DFT results

[r2SCAN+U] KFe2P2O8 (P21/c) (remark: the magnetic order is undecided): largest atomic moment = 4.05 μB, magnetisation = 0.00 T, lead of parallel spins over the best other order = -15 meV per magnetic atom
[r²SCAN] TiFe2P (Fm-3m): volume = 11 Å³ per atom
[r²SCAN] KCuF4 (P-62m): volume = 14 Å³ per atom
[r2SCAN+rVV10] BiSiS3 (R-3): density = 4.55 g/cm³, energy above competing phases = 51 meV/atom, cohesive energy = 3.87 eV/atom
[r²SCAN] V2Rb2OS2 (I4/mmm): largest atomic moment = 2.00 μB, magnetisation = 0.00 T, lead of parallel spins over the best other order = -302.3 meV per magnetic atom
[r²SCAN] Al4InNiSc (P4/mmm): magnetic moment = 0.0 μB per atom
[r²SCAN] cubic double perovskite OsBa2NaO6: formation energy = -2.2 eV per atom
[r2SCAN+rVV10] PdF4 (Cmmm): bulk modulus = 49 GPa
[r2SCAN+rVV10] BeLiN (P-6m2): formation energy = -0.7 eV per atom
[r²SCAN] Cr3FeB2 (F222): formation energy = -0.2 eV per atom
[r2SCAN+rVV10] BiLaNa2Te4 (C2/m): volume = 33 Å³ per atom
[r2SCAN+rVV10] AlMn2LiTe4 (I-42m): density = 4.69 g/cm³, energy above competing phases = 87 meV/atom, cohesive energy = 3.40 eV/atom
[HSE06] AuCs6SbTe (Imm2): theoretical band gap = 0.9 eV
[r2SCAN+U] Fe3Sr2Ra3O12 (R3): largest atomic moment = 2.58 μB, magnetisation = 0.00 T, lead of parallel spins over the best other order = -11 meV per magnetic atom
[r²SCAN] ZnGeO3 (Pnma): formation energy = -1.7 eV per atom
[r2SCAN+U] CoNaF4 (Fdd2): formation energy = -2.4 eV per atom